First-principles data

elementary step *AlF + *H → *Al + *HF over Mo(110); RPBE//rev-vdW-DF2 (remark: the top lies below the separated reactants or products); activation barrier from the separately adsorbed reactants: 2.35 eV
gas-phase reaction MoH2(EtCp)2 → Mo(EtCp)2 + H2; a collision-limit estimate on r²SCAN-D4//PBE0-D3(BJ) with Lindemann falloff (remark: not checked against measurements; the products need a change of spin); log10 of an upper bound on the rate constant in s⁻¹ (300 °C, in 100 Pa of N2): 6.6
an isolated pair of neutral Xe and Cs atoms, lowest electronic state found, relative to the separate atoms; scalar-relativistic PBE0 (remark: not checked against measurements); interaction energy (2.4 Å apart): 5.242 eV; interaction energy (2.6 Å apart): 2.902 eV; interaction energy (2.8 Å apart): 1.592 eV; interaction energy (3 Å apart): 0.867 eV; interaction energy (3.25 Å apart): 0.407 eV; interaction energy (3.5 Å apart): 0.195 eV
diamond cubic elemental silicon (space group Fd-3m, cubic), Ge–vacancy pair, M_tot = 1 μ_B at q = -1, M_tot = 0 μ_B at q = -2, metastable state at q = -1; HISS; mass-weighted displacement ΔQ between the charge states (-1/-2): 6.06 amu^½ Å; largest displacement of an atom between the charge states (-1/-2): 0.73 Å